DFT results

amorphous Y2Si2O7, one triplet O2 molecule, at one cell's bottleneck, in a ring of 2 Y, 3 Si and 5 O atoms, centred 1.28 Å from the nearest atom of the undisturbed glass, closest contact O to O 2.30 Å, at the transition state / r2SCAN+rVV10 (remark: a learned potential made the glass; bonds of the glass change; the search can miss sites where the gas takes an electron or reacts; the gas is partly an ion, which semilocal DFT favours; a lower path may be missing) / highest harmonic vibrational wavenumber of the guest in the rigid glass: 1360 cm^-1 / guest harm. vib. freq. (2nd highest, glass fixed): 370 cm^-1 / 3rd highest harmonic frequency of the guest (host atoms fixed): 320 cm^-1 / guest harm. vib. freq. (4th highest, glass fixed): 270 cm^-1 / guest harm. vib. freq. (5th highest, glass fixed): 200 cm^-1
splitting of surface-bound NiCl2 into surface-bound NiCl and Cl on the Al/Ni-terminated (110) face of NiAl already carrying 12.8 adsorbed aluminum atoms per square nanometer, surface cell area 0.94 nm² / optB88-vdW//rev-vdW-DF2 (remark: the same calculation in rev-vdW-DF2 missed its lab check on clean surfaces' barriers) / Ea,app (from the gas-phase reactant): -4.10 eV / difference in gas-referenced transition-state energy between the covered and clean surfaces (covered − clean): -1.23 eV
the gas-phase ligand exchange Si(OCH3)4 + AlCl3 → SiCl(OCH3)3 + Al(CH3O)Cl2 / collision-limit rate theory on PBE0-D3(BJ)//ωB97X-D3(BJ) (remark: not checked against measurements; no saddle was found, and the real rate may be far lower; the pair may be trapped as a complex) / upper bound on log10(k∞/cm³ molecule⁻¹ s⁻¹) at 100 °C: -12.0 / upper bound on log10(k∞/cm³ molecule⁻¹ s⁻¹) at 200 °C: -11.2 / upper bound on log10(k∞/cm³ molecule⁻¹ s⁻¹) at 300 °C: -10.7 / upper bound on log10(k∞/cm³ molecule⁻¹ s⁻¹) at 400 °C: -10.4
partially Br-substituted Ge(110):H (one H per top Ge atom, 4.4 H nm⁻² exchanged for Br), removal of one surface atom as GeBr2(g), 1.36 nm² surface cell / rev-vdW-DF2//r2SCAN+rVV10 (remark: not checked against measurements; an upper bound) / lowest-energy removal cost among the sites examined, any ligands taken off the surface: 2.58 eV